Calculated properties

Formula; System; Theory; Remark; Band position (harmonic approximation) [cm-1]; Harmonic band position after H → D exchange [cm-1]
adsorbate-free Si(001)-(2x1); "band of the rock of SiH2 bonded to C and Ge (mixed with the rock of CH3 bonded to Si; one mode per cell) at the reacting site after the step SiH3CH3(g) → SiH2CH3* + H* (at neighbouring atoms of two dimers in one row (bare Ge and bare Ge)), 2.4 nm² cell"; r2SCAN+rVV10; the product may have lower forms; 449; 335